crystal	space group	method	calculated band gap [eV]
CsNaCdO2	No. 12	r²SCAN	1.9